First-principles data

Zn2SSe [P3m1] by r²SCAN => lattice parameter along the a axis 3.906 Å, c-axis length 19.18 Å, density 4.752 g/cm3, average nearest-neighbor distance ⟨dNN⟩ 2.370 Å, closest interatomic contact involving zinc 2.329 Å
hexagonal In2SeS [P-6m2] by LDA => atomic volume 26.1 Å^3/atom
hexagonal Ti3CrMo2N6 [P-6] by GGA-PBEsol => electronic density of states near the Fermi level (within about 0.4 eV) 0.306 states/eV per atom, spin polarization around the Fermi energy 18.56 %, largest atomic spin magnetic moment 0.456 μ_B
cubic Sr2CuAsO6 [Fm-3m] by SCAN => electronic density of states near the Fermi level (within about 0.2 eV) 0.461 states/eV per atom